Simulation summary

| compound | system | theory | remark | result |
|---|---|---|---|---|
| Si(111), with one H on each top Si atom | etch step (*Si)3SiBr + HCl(g) → (*Si)2SiBrCl + *SiH (HCl breaking the Si-Si back bond), 1.15 nm² cell | r2SCAN+rVV10 | - | ZPE correction to the reactant adsorption energy 0.03 eV |
| bare β-Si3N4(0001) | reaction BCl3 → BCl2* + Cl* (dissociative adsorption), 1.50 nm² cell | r2SCAN+rVV10 | - | zero-point energy correction to the adsorption energy before reaction 0.04 eV; ZPE contribution to the product energy relative to the separated reactants 0.07 eV |
| (101) surface of α-cristobalite SiO2 with 4.9 Q³ silanols per nm² | reaction O-GaMe2* + Me2NNH2 → O-GaMe(NHNMe2)* + CH4 (co-reactant's ligand exchange; following O-H* + GaMe3 → O-GaMe2* + CH4; the grafted Ga is bonded to one O and one OH of the surface), periodic cell with a 1.63 nm² cross section | r2SCAN+rVV10 | includes a rearrangement of the surface | zero-point energy correction to the adsorption energy before reaction 0.04 eV |
| GaN(0001), 3/4 OH- and 1/4 H2O-terminated at the surface Ga atoms | reaction O-H* + TiCl4 → O-TiCl3* + HCl (first ligand exchange), 1.05 nm² slab cell | r2SCAN+rVV10 | other bonds change too; the polar slab has an unscreened field | zero-point energy correction to the adsorption energy before reaction 0.02 eV; ΔZPE of reaction (separated reactants → separated products) -0.11 eV |
| Si0.5Ge0.5(100)-(2×1), with one Cl on each dimer atom | etch step H(g) → H (on the site's own Si), with the surface's Si-Ge parted (the first reaction of H• near the Si-Ge back bond of (*Ge)(*GeCl)(*Si)SiCl), 1.22 nm² cell | r2SCAN+rVV10 | one random arrangement of the alloy | zero-point correction to the adsorption energy before reaction 0.03 eV; ΔE_ZPE for the reaction, from isolated reactants to product 0.20 eV |
| bare InAs(110) facet | reaction Ti(NMe2)4 → Ti(NMe2)3* + NMe2* (dissociative adsorption), 1.57 nm² slab cell | r2SCAN+rVV10 | - | zero-point energy correction to the adsorption energy before reaction 0.02 eV; change in zero-point energy from the separated reactants to the product 0.00 eV |
| α-AlF3(01-12) at its sixfold site | ligand transfer F* + AlCl(CH3)2 → Cl* + AlF(CH3)2, which hands Cl to a top Al atom (originally bonded to 6 F; already with 1 Cl in place of as many F), 1.92 nm² cell | r2SCAN+rVV10 | - | zero-point correction to the adsorption energy before reaction 0.08 eV |
| hydroxylated α-Al2O3(0001) surface with 15.3 nm⁻² of bridging OH | reaction O-H* + LaCp3 → O-La(C5H5)2* + CpH (first ligand exchange), periodic cell with a 1.37 nm² cross section | r2SCAN+rVV10 | a ligand has slipped in that state | zero-point energy correction to the adsorption energy before reaction -0.01 eV |
| clean monoclinic ZrO2(-111) | reaction SiH2Cl2 → SiH2Cl* + Cl* (dissociative adsorption), periodic cell with a 1.33 nm² cross section | r2SCAN+rVV10 | - | zero-point energy correction to the adsorption energy before reaction 0.05 eV; ZPE contribution to the product energy relative to the separated reactants 0.06 eV |